Computed values

Calculations on an atomically thin sheet of FeSe (space group P4/nmm, No. 129) (4 ML) with rev-vdW-DF2 (remark: doubtful) yield an average DOS within approximately ±0.2 eV of the Fermi level of 0.746 states/eV per atom. Calculations on PtIr(100) (space group C2/m, No. 12) (9.0 Å slab) with DFT-PBE yield a nearest-neighbor distance averaged over all atoms of 2.688 Å, a slab thickness between the outermost nuclei of 6.883 Å and a shortest interatomic distance of 2.653 Å.